Calculated properties

| compound | system | functional | remark | result |
|---|---|---|---|---|
| Si2Cl6 on alpha-cristobalite SiO2(101) bearing 4.9 surface Si-CH3 groups per nm² | undissociated, 0.61 molecules/nm² | r2SCAN+rVV10 | - | E_def(surface) 0.01 eV; adsorbate distortion energy 0.00 eV; interaction energy of the deformed adsorbate and surface -0.40 eV; non-local van der Waals contribution to the adsorption energy -0.32 eV |
| Zr(NMe2)4 adsorbed on bare Rh(111) | undissociated, 1.01 molecules/nm² | r2SCAN+rVV10 | - | E_def(surface) 0.64 eV; adsorbate distortion energy 1.12 eV; interaction energy of the deformed adsorbate and surface -5.90 eV; non-local van der Waals contribution to the adsorption energy -1.50 eV |
| Hf(NEtMe)4 adsorbed on bare C54-TiSi2(001) | undissociated, 0.64 molecules/nm² | r2SCAN+rVV10 | the thin slab distorts; the surface is metastable, as it has a lower form | E_def(surface) 0.59 eV; adsorbate distortion energy 3.52 eV; interaction energy of the deformed adsorbate and surface -7.03 eV; non-local van der Waals contribution to the adsorption energy -1.25 eV |
| NH3 on Cl-terminated Si(111), all top-layer Si dangling bonds capped by Cl | undissociated, 0.87 molecules/nm² | r2SCAN+rVV10 | - | E_def(surface) 0.00 eV; adsorbate distortion energy 0.00 eV; interaction energy of the deformed adsorbate and surface -0.13 eV; non-local van der Waals contribution to the adsorption energy -0.07 eV; change in vibrational zero-point energy (ZPE) due to adsorption 0.03 eV; highest-frequency harmonic mode of the adsorbate 3588 1/cm |